t-ZrO₂:Sr (P42/nmc) with 6.25% Sr on the cation sublattice and 3.12% charge-compensating V_O on the O sublattice, in-plane lattice fixed to the polar phase's (111) plane at -2% biaxial strain, most stable orientation of this phase, one Zr₃₀Sr₂O₆₂ special quasirandom structure / r²SCAN+rVV10 / mean interatomic distance from Sr to its bonded neighbors: 2.453 Å / mean interatomic distance from O to its bonded neighbors: 2.156 Å